1. CaLaAuGa (space group F-43m): DFT-HSE06 bulk modulus K 55 GPa